crystal; symmetry; system; functional; largest displacement of a host atom [Å]
SrNi4SbAs2; P4/mmm; H_i^× center, 32-atom cell; r²SCAN; 0.484
strontium indium germanide (Sr2In7Ge); P-4m2; Sr_i^× center, 30-atom cell; r²SCAN; 0.927